Calculations on AlYLu2O6 (R-3, rhombohedral) with HSE06 yield a calculated lowest direct band-gap energy E_dir of 5.660 eV.
Calculations on Ti3LiAl2 (Cmmm) with LDA yield a ΔHf of -0.16 eV/atom.
Calculations on TiTaN (P4/mmm) with PET-OMat-S (machine-learned potential) yield a cell volume per atom of 12.8 Å^3/atom.
With PBEsol, we obtain for CuNiRuTa (I-4m2, tetragonal) an incompressibility of 242 GPa.
With HISS, we obtain for ZnVSc2 (P4/mmm, tetragonal) (at the lattice parameters of Sc2NbZn) an electronic DOS in a window of about ±0.2 eV centered on the Fermi energy of 0.475 states/eV per atom.
With PET-MAD-S 1.6 (machine-learned potential), we obtain for SnHg2SiAs4 (I-4, tetragonal) (+2% (001) biaxial strain) an energy relative to the unstrained structure of 5.053 meV per atom and an average in-plane normal stress (+ tensile, − compressive) of 1.502 GPa.
With CHGNet 0.3.0 (machine-learned potential), we obtain for B2 AlRh (Pm-3m, cubic) (-1% (110) biaxial strain) an energy relative to the unstrained structure of 1.855 meV per atom and an average in-plane normal stress (+ tensile, − compressive) of -2.238 GPa.
With r2SCAN, we obtain for AgSb (P2_1/m, monoclinic) an electronic DOS in a window of about ±0.2 eV centered on the Fermi energy of 0.381 states/eV per atom, an average vF of 9.899 10⁵ m/s, a direction-averaged Drude plasma frequency of 7.504 eV and an orientation-averaged ρλ product of 10.08 10⁻¹⁶ Ω m².
With BEEF-vdW, we obtain for Ba2SrCa7Zn2 (I4mm) a ΔHf of -0.06 eV/atom.
With rVV10, we obtain for Sn3O4 (P21/c) (+2% uniaxial strain along [001]) a cell volume per atom of 17.3 Å^3/atom.
Calculations on Cu2PtMg3 (P4/mmm, tetragonal) with r2SCAN yield a product of resistivity and electron mean free path along the c direction of 11.24 10⁻¹⁶ Ω m².
Calculations on Ga3P2As (P3m1, trigonal) (under biaxial strain of -2.25% in the (0001) plane, other dimensions fixed) with MS2 yield an energy relative to the unstrained structure of 15.48 meV per atom and an average in-plane normal stress (+ tensile, − compressive) of -5.321 GPa.
With r2SCAN, we obtain for VNbO5 (Ama2, orthorhombic) (+3.6% (001) biaxial strain) (remark: without LO-TO splitting) a highest phonon wavenumber at q = 0 (without LO–TO splitting) of 1043 cm⁻¹.
With PBEsol, we obtain for Mg2PN3 (Cmc2_1, orthorhombic) (uniaxially strained by +1% along [001]) an energy relative to the unstrained structure of 0.472 meV per atom and an applied uniaxial stress (σ > 0 for tension) of 1.409 GPa.
Calculations on PdNi2Al (P4/mmm) with r2SCAN (remark: without LO-TO splitting) yield a highest phonon wavenumber at q = 0 (without LO–TO splitting) of 307 cm⁻¹.
Calculations on Li4OBr2 (I4/mmm, tetragonal) with PBEsol (remark: without LO-TO splitting) yield a highest phonon wavenumber at q = 0 (without LO–TO splitting) of 525 cm⁻¹.